Task: estimate the harmonic transition-state theory on RPBE//rev-vdW-DF2 result for the reaction SiClN(CH3)2* → N(CH3)2* + SiCl* on Ru/Si-terminated CsCl-type RuSi(110).
Answer: log₁₀ of the forward rate constant kf (s⁻¹) at 200 °C 2.8, log₁₀ of the forward rate constant kf (s⁻¹) at 300 °C 4.7, log₁₀ of the forward rate constant kf (s⁻¹) at 400 °C 6.0 and log10(k_rev/s⁻¹) at 300 °C, per site at unit coverages 11.9

Task: estimate the r2SCAN+rVV10 result for Ir5 cluster adsorbed on clean GaN(101̄0) (most stable structure located, not reacted with the substrate) (remark: this method missed its lab check; a larger cell may hold a lower, longer shape).
Answer: −E_form per atom of the adsorbed cluster, relative to isolated adatoms (positive = stable) 1.60 eV, adatom detachment energy (one atom, final state an isolated adatom) 2.10 eV, ΔE per atom relative to bulk metal 2.19 eV, per-atom atomisation energy of the adsorbed cluster into gas-phase atoms, leaving the clean slab 5.38 eV and fragmentation energy into adsorbed clusters of 3 and 2 atoms 1.86 eV

Q: What does transition-state theory on ωB97M-V//PBE0-D3(BJ) give for the gas-phase reaction Sn(tBu)4 → SnH(tBu)3 + Me2C=CH2 (remark: not checked against measurements)?
A: The log10 k_uni (s⁻¹) in the high-pressure limit at 200 °C is -23.9, the log10 k_uni (s⁻¹) in the high-pressure limit at 300 °C is -17.2 and the log10 k_uni (s⁻¹) in the high-pressure limit at 400 °C is -12.4.

Task: estimate the transition-state theory with Eckart tunneling on PBE0-D3(BJ)//ωB97X-D3(BJ) (ωB97X-V for some structures) result for the gas-phase reaction MoOF4 + B(OH)(OSiH3)2 → Mo(OB(OSiH3)2)(OH)F4 (second reactant: a molecular model of boron's hydroxyl; surface modeled: silica) (remark: not checked against measurements).
Answer: base-10 logarithm of the limiting high-pressure rate constant k∞ in cm³ molecule⁻¹ s⁻¹ at 100 °C -29.7, base-10 logarithm of the limiting high-pressure rate constant k∞ in cm³ molecule⁻¹ s⁻¹ at 200 °C -26.8, base-10 logarithm of the limiting high-pressure rate constant k∞ in cm³ molecule⁻¹ s⁻¹ at 300 °C -24.8 and base-10 logarithm of the limiting high-pressure rate constant k∞ in cm³ molecule⁻¹ s⁻¹ at 400 °C -23.4

Q: What does r2SCAN + T-matrix and Boltzmann transport give for As on In's site in wurtzite InN (space group P63mc) (charge +2, no free-carrier scattering, averaged over directions) (remark: this method missed its lab check on dopants that give free carriers; the defect's scattering is probably a little low)?
A: The defect density required to reduce the lattice thermal conductivity by 10% at 300 K is 6.4e+18 cm^-3 and the defect density required to reduce the lattice thermal conductivity by 50% at 300 K is 1.3e+20 cm^-3.

Task: estimate the HSE06-D3(BJ) on r2SCAN+rVV10 geometries result for a parallel bilayer of HfS2 on GaS midway between AbbA BcA and AbbA CaB stacking (sites lettered from the bottom, anions in capitals, strained to a common lattice) (remark: not checked against measurements).
Answer: electrostatic potential jump from the vacuum below to the vacuum above -3.9 mV

Task: estimate the rev-vdW-DF2 result for the CH₂CHCCH₂O + O → CHCHCCH₂O + OH reaction with all species adsorbed on Ru(101̄5) (remark: this method missed its lab check).
Answer: activation energy relative to the separately adsorbed reactants 1.41 eV

Task: estimate the LDA result for anatase TiO2 with 7 Sn for Ti in 8 formula units (one quasi-random cell, stress-free, space group P-42m, the ideal anatase cell's axes a ≤ b, single domain at 0 K and fixed strain) (remark: the same calculation in r2SCAN+rVV10 missed its lab check).
Answer: directionally averaged static relative permittivity εr 11.2, a-axis static dielectric constant 12.0, b-axis static dielectric constant 12.0 and c-axis static dielectric constant 9.46